According to DFT (PBEsol), the (001) Fe2Ni5 surface (space group C2/c) (12.7 Å thin film) has a density of states within about 0.2 eV of the Fermi level of 1.106 states/eV per atom, a spin polarisation near the Fermi level of -69.88 % and a largest spin moment on one atom of 3.009 μB. According to DFT (r2SCAN), the (010) RuNi5Al6 surface (space group Cmmm) (6.1 Å thin film) has a density of states within about 0.2 eV of the Fermi level of 0.473 states/eV per atom. According to DFT (PBEsol), the (111) HoTl3 surface (space group Pm-3m) (5.4 Å thin film) (remark: doubtful) has a density of states within about 0.2 eV of the Fermi level of 2.369 states/eV per atom and a spin polarisation near the Fermi level of -70.99 %. At the DFT (PBEsol) level, the (10-10) CoCuSn2 surface (space group P-3m1) (10.3 Å thin film) shows a density of states within about 0.2 eV of the Fermi level of 0.734 states/eV per atom. At the TASK level, the (100) CaMgAuAl surface (space group C2/m) (10.3 Å thin film) (remark: doubtful) shows a density of states within about 0.2 eV of the Fermi level of 0.301 states/eV per atom. According to DFT (r2SCAN), a slab cut parallel to the (001) plane of La3Pt3P2 (~8 Å thick, indexed on the ordered crystal's axes) has a density of states within about 0.2 eV of the Fermi level of 0.568 states/eV per atom. According to r2SCAN+rVV10, the (100) iridium monosilicide surface (space group P2_1/c) (8.4 Å thin film) has a density of states within about 0.2 eV of the Fermi level of 0.429 states/eV per atom. At the DFT (r2SCAN) level, the (11-20) BaPtZnIn surface (space group R3m) (9.0 Å thin film) (remark: doubtful) shows a density of states within about 0.2 eV of the Fermi level of 0.581 states/eV per atom. According to DFT (r2SCAN), a slab cut parallel to the (100) plane of Au3CuIn (≈8-Å-thick layer with the outermost In substituted by Ga, indices in the ordered crystal's lattice basis) has a density of states within about 0.2 eV of the Fermi level of 0.303 states/eV per atom. According to HSEsol, SrIn5 (space group P6/mmm) has a density of states within about 0.2 eV of the Fermi level of 0.436 states/eV per atom. According to DFT (r2SCAN), CrTiZrN3 (space group I4mm) has a density of states within about 0.2 eV of the Fermi level of 0.364 states/eV per atom, a spin polarisation near the Fermi level of 4.85 % and a largest spin moment on one atom of 2.604 μB. According to DFT (r2SCAN), a slab cut parallel to the (100) plane of Sc5HfN4 (~13 Å thick, indexed on the ordered crystal's axes) has a density of states within about 0.2 eV of the Fermi level of 0.434 states/eV per atom.